Calculated properties

When ordered PtPd3As0.5P0.5 (space group Cm, No. 8) is calculated with r2SCAN, the mean distance from P to its 8 nearest neighbours is 2.419 Å and the mean distance from As to its 8 nearest neighbours is 2.475 Å.
We ran HSE06 on BaMgS2O8 (space group R-3, No. 148) and found that its hole mass (harmonic mean over directions) is 2.735 m_e.
We ran PBEsol+DMFT on a neutral V_Hf center in Mg2Hf2Ti (space group I4/mmm, No. 139) (calculated in a cell of 25 atoms) and found that its largest lasting moment of a d shell in the paramagnet is 0.126 μB and its largest instantaneous moment of a d shell is 1.633 μB.
We ran SevenNet-0 (machine-learned potential) on K2LiRhF6 (space group Fm-3m, No. 225) and found that its bulk modulus is 49 GPa.
When RhAuSn2 (space group P-3m1) is calculated with HSE06, the calculated band gap is 0.00 eV.
When A15 V3Pd (space group Pm-3n, No. 223) is calculated with LDA, the density of states within about 0.4 eV of the Fermi level is 1.310 states/eV per atom.
We ran r2SCAN on a P_Cu center in anti-ReO3 Cu3N (on 1 of 24 sublattice sites) and found that its lattice constant a is 3.796 Å, its mean distance from the doped site to its 2 nearest neighbours is 2.025 Å and its change in volume per atom is 0.568 %.
We ran r2SCAN on a (10-10)-oriented surface of Ti2Pt3Cu3 (space group R32, No. 155) (film thickness 10.1 Å) and found that its calculated band gap is 0.00 eV.